Task: estimate the SG4 result for orthorhombic Ba3SnS4 (barium tin sulfide) in Pmm2 (remark: doubtful: it includes the strain energy of another functional's geometry).
Answer: E_form -1.63 eV atom⁻¹

Task: estimate the HSE06 result for monoclinic K4Pd2S5O in Cm.
Answer: E_form -0.63 eV atom⁻¹

Q: What does HSE06 give for tetragonal Ba2ZrHfO6 (barium zirconium hafnium oxide) in P4/mmm?
A: The E_form is -3.52 eV atom⁻¹.

Q: What does HSE06 give for orthorhombic Nb-W-Ru-Cu compound NbWRuCu in Pmm2 (remark: doubtful: it includes the strain energy of another functional's geometry)?
A: The E_form is 0.12 eV atom⁻¹.

Q: What does LDA give for tetragonal Tl3BiSe4 (thallium bismuth selenide) in I4/mmm?
A: The E_form is -0.29 eV atom⁻¹.

Task: estimate the HSE06 result for trigonal CsCu3SSe in P3m1.
Answer: E_form -0.66 eV atom⁻¹

Task: estimate the r2SCAN result for orthorhombic Y-Ni-Sn compound YNi4Sn in Cmmm.
Answer: E_form -0.37 eV atom⁻¹

Task: estimate the OFR2 result for tetragonal In-Sc-Ag compound InSc3Ag2 in P4/mmm.
Answer: E_form -0.36 eV atom⁻¹

Task: estimate the PBEsol result for MgCuZn3O5 in Imm2.
Answer: E_form -1.50 eV atom⁻¹

Q: What does mBEEF give for orthorhombic Sr4SeTe3 in Cmmm?
A: The E_form is -2.03 eV atom⁻¹.

Q: What does r2SCAN+SOC give for tetragonal Cd-Zn-Sn compound Cd3Zn2Sn in P4/mmm?
A: The E_form is 0.14 eV atom⁻¹.

Q: What does LDA give for rhombohedral Ti-V-Mo compound Ti2VMo2 in R-3m (remark: doubtful: it includes the strain energy of another functional's geometry)?
A: The E_form is -0.07 eV atom⁻¹.

Q: What does r2SCAN give for orthorhombic Mg4N2Se in Cmcm?
A: The E_form is -0.94 eV atom⁻¹.

Q: What does r2SCAN give for LaAgAu2 in I4/mmm?
A: The E_form is -0.62 eV atom⁻¹.

Q: What does HSE06 give for tetragonal LuInOSe2 in P4/nmm?
A: The E_form is -1.85 eV atom⁻¹.

Task: estimate the RPA@r2SCAN result for monoclinic Sn2HgO2Cl2 in C2/m.
Answer: E_form -1.04 eV atom⁻¹

Task: estimate the SG4 result for chalcopyrite MgGeP2.
Answer: E_form -0.25 eV atom⁻¹

Q: What does r2SCAN+D3(BJ)-ATM give for orthorhombic LiAg3TiSe2S2 in Cmm2?
A: The E_form is -0.76 eV atom⁻¹.

Q: What does TM give for CaMgAg in I4mm?
A: The E_form is -0.12 eV atom⁻¹.

Task: estimate the PET-OMat-S (machine-learned potential) result for cubic Ti-Fe-Pb compound TiFe2Pb in Fm-3m.
Answer: E_form 0.11 eV atom⁻¹

Q: What does PET-OMat-S (machine-learned potential) give for tetragonal La-Ni-Pd compound La2NiPd in P4/mmm?
A: The E_form is -0.49 eV atom⁻¹.

Task: estimate the r2SCAN result for triclinic Be4ZnCd3Se8 (beryllium zinc cadmium selenide) in P1.
Answer: E_form -0.83 eV atom⁻¹

Q: What does LDA give for cubic Rh-Cu-Al compound Rh2CuAl in Fm-3m?
A: The E_form is -0.52 eV atom⁻¹.

Task: estimate the r2SCAN result for rhombohedral Ir4As4TeSe3 in R3.
Answer: E_form -0.56 eV atom⁻¹